First-principles data

PBE gives a neutral Li vacancy (next to 5 Li and 3 Sn) in Li5Sn2 in R-3m (28-atom cell) a DOS near EF (about ±0.4 eV) of 0.204 states/eV per atom.

LDA gives the (11-20) surface plane of wurtzite indium nitride in P6_3mc, No. 186 (film thickness 3.5 Å) an ionisation energy of 5.76 eV.

SevenNet-0 (machine-learned potential) predicts that NiCoTiSi6 in I4mm, No. 107 has a Hill-averaged shear modulus GH of 39.26 GPa, an E_VRH of 108.6 GPa, a C11 of 185.6 GPa, a C12 of 127.5 GPa, a C13 of 136.3 GPa and a C33 of 236.8 GPa.

r2SCAN gives the (100) surface plane of alpha-lead dioxide (film thickness 10.1 Å) a γ_surf of 1.29 J/m2.

PBE gives Li2SbNbO6 in R3, No. 146 a calculated maximum bandgap in the neighbourhood of the Fermi energy of 2.861 eV and a calculated E_LUMO − E_HOMO of 2.861 eV.

TPSS predicts that AlGa2In2As5 in Cm, No. 8 (remark: doubtful: it includes the strain energy of another functional's geometry) has a formation energy from the elements of -0.30 eV per atom.

LDA predicts that a neutral missing potassium atom in CdKSb in P4/nmm, No. 129 (24-site supercell, all Δμ = 0 relative to the elemental phases) (remark: doubtful: it includes the strain energy of another functional's geometry) has a formation enthalpy of 2.09 eV.

rSCAN predicts that bismuth substituting for molybdenum in MoTaS4 in P-6m2, No. 187 (1/4 substitution) has a DOS near EF (about ±0.4 eV) of 0.460 states/eV per atom.

PBEsol gives the (100) surface plane of SnAl3 in I4/mmm, No. 139 (film thickness 8.5 Å) a work function of 4.31 eV.

rev-vdW-DF2 predicts that a two-dimensional structure of Ga4TeSeS2 in Cm, No. 8 (1 layer thick) (remark: doubtful) has an ionisation energy of 5.72 eV.

PBE predicts that LaB12Pb in P4/mmm has a DOS near EF (about ±0.4 eV) of 0.097 states/eV per atom.

PBE0@PBE gives the (110) surface plane of zinc-blende aluminum arsenide (film thickness 10.1 Å) an ionisation energy of 6.10 eV. Experimentally, AlAs (F-43m) has an ionisation energy of 6 eV.

PBE0 predicts that aluminum substituting for silicon in GeSiO4 in C2, No. 5 (dopant: Al, 12.5%) has a calculated maximum bandgap in the neighbourhood of the Fermi energy of 4.923 eV, a calculated E_LUMO − E_HOMO of 1.444 eV, a M_tot per cell of 1 Bohr magnetons and a maximum spin magnetic moment on a single atom of 0.314 Bohr magnetons.

PBE predicts that the (100) surface plane of ZrTiO4 (zirconium titanate) in P2_1, No. 4 (film thickness 14.5 Å) (remark: doubtful: it includes the strain energy of another functional's geometry) has a γ_surf of 1.25 J/m2.

MACE-MPA-0 (machine-learned potential) predicts that the (11-20) surface plane of TiHfN2 in P-6m2, No. 187 (film thickness 7.6 Å) has a γ_surf of 2.33 J/m2.

PBE predicts that Mg2PBr in R3m has a V/N of 28.3 A^3/atom.

LDA gives a neutral missing copper atom (next to 8 Al) in Al6Cu5Ir in Pmmm, No. 47 (24-site supercell, all Δμ = 0 relative to the elemental phases) (remark: doubtful: it includes the strain energy of another functional's geometry) a formation enthalpy of 0.33 eV.

PBE gives sodium substituting for barium in SrBa in Pm-3m, No. 221 (1/16 substitution) a unit-cell edge length a of 4.885 Å, a doped-site bond distance d_avg, averaged over the 8 nearest neighbours of 4.117 Å and a volume change per atom of -1.086 %.

PBEsol gives rock-salt aluminum antimonide (remark: doubtful) a DOS near EF (about ±0.4 eV) of 0.494 states/eV per atom.

r2SCAN predicts that neutral antisite niobium on the titanium sublattice (site 1 of 2) in Ti2NbHfO8 in P1, No. 1 (36-atom host supercell) (remark: doubtful) has a DOS near EF (about ±0.4 eV) of 0.227 states/eV per atom.

PET-MAD-S 1.6 (machine-learned potential) gives Pb2SSe in P3m1, No. 156 a compression modulus of 20 GPa.

PBEsol predicts that the (100) surface plane of GeSi2C2Sn in Imm2, No. 44 (film thickness 6.2 Å) has a work function of 4.73 eV.

HSE06@PBE predicts that a (100) thin film of AlGaN2 (film thickness ca. 10 Å, Miller–Bravais indices {11-20} in the hexagonal parent, Sb substitution at the outermost Al positions) has a calculated minimum direct band gap of 3.389 eV.

r2SCAN gives a neutral Al vacancy (10-fold site) in RuCuAl4 in R-3m (24-atom cell) a DOS near EF (about ±0.4 eV) of 0.421 states/eV per atom.

HSE06@PBE predicts that a sheet of BiSb3Se3Te3 in Cm (2 layers) has a calculated minimum direct band gap of 0.700 eV.

PBEsol predicts that vanadium substituting for zirconium (site 5 of 6) in Co4Zr6GeSi5 in Cm, No. 8 (dopant: V, 16.7%) has a DOS near EF (about ±0.4 eV) of 0.718 states/eV per atom.

revPBE+U predicts that VTiO4 in Cm, No. 8 has a calculated band-gap energy of 1.47 eV.

HSE06 gives hexagonal WSi2 in P6422 a calculated band-gap energy of 0.49 eV. Measurements on WSi2 (hexagonal, P6222) find a band gap of 0.4 eV (film, from temperature dependence of resistivity, resistivity versus temperature).

PBEsol predicts that BiSbSTe2 in Pm, No. 6 (remark: doubtful: the gap is so narrow that the bands may be inverted) has an effective mass of electrons of 0.14 m₀.

PBEsol gives NbTi3CN3 in Cm, No. 8 a unit-cell edge length a of 10.03 Å, a b lattice parameter of 3.019 Å, a unit cell dimension c of 5.240 Å, a density ρ of 6.178 g/cm3, a ⟨dNN⟩ of 2.109 Å and a lattice parameter β (conventional cell) of 100.1 deg.

r2SCAN+rVV10 predicts that a two-dimensional structure of CdI2-type hafnium disulfide (3-layer) has an ionisation energy of 6.65 eV.

LDA predicts that the (010) surface plane of Ga3As2Sb in Imm2, No. 44 (film thickness 18.8 Å) has an EA of 4.43 eV.